Calculated properties

## Sr2AuSb [Fm-3m], (110) surface, 11.0 Å film
HISS+SOC results
valence band maximum below the vacuum level: 3.36 eV

## AgCl3F3Te [Fmm2, No. 42]
HSE06 results
theoretical E_gap: 0.00 eV

## CdNaSb [P4/nmm, No. 129], neutral Vac_Cd, 24-atom cell, from the pure elements
r2SCAN+D3(BJ) results
remark: doubtful: it includes the strain energy of another functional's geometry
defect formation enthalpy ΔHf: 1.10 eV

## Mg3N2 [P63/mmc, No. 194], P_N (6-fold site), 1 in 28
r2SCAN results
lattice parameter along the a axis: 3.485 angstrom
lattice parameter c: 12.13 angstrom
mean dopant–neighbour distance over the 6 closest atoms: 2.471 angstrom
volumetric strain based on volume per atom: 1.983 %